Simulation summary

| crystal | space group | method | result |
|---|---|---|---|
| PdTe4 | Pmna | r²SCAN+rVV10 | mean Bader charge on palladium atoms -0.17 e; mean Bader charge on tellurium atoms 0.04 e |
| ZnIr2Se4 | Fd-3m | r2SCAN | mean Bader charge on zinc atoms 0.77 e; mean Bader charge on iridium atoms 0.31 e; mean Bader charge on selenium atoms -0.35 e |
| ordered Fe3Ge0.5Si0.5 | P4/mmm, #123 | r2SCAN | mean Bader charge on iron atoms 0.15 e; mean Bader charge on germanium atoms -0.49 e; mean Bader charge on silicon atoms -0.40 e |
| Hf-Ru-Rh compound Hf4Ru3Rh | I4/mmm, #139 | r2SCAN | mean Bader charge on hafnium atoms 1.58 e; mean Bader charge on ruthenium atoms -1.58 e; mean Bader charge on rhodium atoms -1.57 e |
| Sc-Hf-Rh compound Sc4HfRh5 | P4/mmm, #123 | r2SCAN | mean Bader charge on scandium atoms 1.58 e; mean Bader charge on hafnium atoms 1.67 e; mean Bader charge on rhodium atoms -1.60 e |
| sodium barium plutonium chloride (NaBaPuCl6) | P-31c, #163 | r²SCAN+U | mean Bader charge on sodium atoms 0.89 e; mean Bader charge on barium atoms 1.66 e; mean Bader charge on plutonium atoms 2.08 e; mean Bader charge on chlorine atoms -0.77 e |
| C4Cd3MgO12 | R-3, #148 | r2SCAN | mean Bader charge on magnesium atoms 1.79 e; mean Bader charge on cadmium atoms 1.44 e; mean Bader charge on carbon atoms 2.38 e; mean Bader charge on oxygen atoms -1.30 e |
| La-Au-Ga compound La3Au8Ga3 | C2/m, #12 | r2SCAN | mean Bader charge on lanthanum atoms 1.69 e; mean Bader charge on gold atoms -0.79 e; mean Bader charge on gallium atoms 0.42 e |
| MgNiP | Pnma | r2SCAN | mean Bader charge on magnesium atoms 1.66 e; mean Bader charge on nickel atoms -0.25 e; mean Bader charge on phosphorus atoms -1.40 e |
| Mg-Zr-Cu compound Mg14ZrCu | P-6m2, #187 | r2SCAN | mean Bader charge on magnesium atoms 0.60 e; mean Bader charge on zirconium atoms -5.91 e; mean Bader charge on copper atoms -2.34 e |
| thallium lanthanum scandium sulfide (Tl3La2ScS6) | C2/m, #12 | r²SCAN+rVV10 | mean Bader charge on thallium atoms 0.60 e; mean Bader charge on lanthanum atoms 1.90 e; mean Bader charge on scandium atoms 1.88 e; mean Bader charge on sulfur atoms -1.25 e |
| Hf-Ti-Au-In compound HfTiAuIn | P4mm, #99 | r2SCAN | mean Bader charge on hafnium atoms 1.09 e; mean Bader charge on titanium atoms 1.19 e; mean Bader charge on gold atoms -1.43 e; mean Bader charge on indium atoms -0.85 e |
| thallium scandium plutonium bromide (TlScPuBr6) | P-31c, #163 | r²SCAN+U | mean Bader charge on thallium atoms 0.74 e; mean Bader charge on scandium atoms 1.87 e; mean Bader charge on plutonium atoms 1.63 e; mean Bader charge on bromine atoms -0.71 e |
| AsMgSe3 | R-3, #148 | r²SCAN+rVV10 | mean Bader charge on magnesium atoms 1.67 e; mean Bader charge on arsenic atoms 0.52 e; mean Bader charge on selenium atoms -0.73 e |
| La-Y compound La7Y | Fm-3m, #225 | r2SCAN | mean Bader charge on lanthanum atoms -0.01 e; mean Bader charge on yttrium atoms 0.08 e |
| Ba2GaSbN | P21/m | r²SCAN+rVV10 | mean Bader charge on barium atoms 1.28 e; mean Bader charge on gallium atoms 0.24 e; mean Bader charge on antimony atoms -1.12 e; mean Bader charge on nitrogen atoms -1.68 e |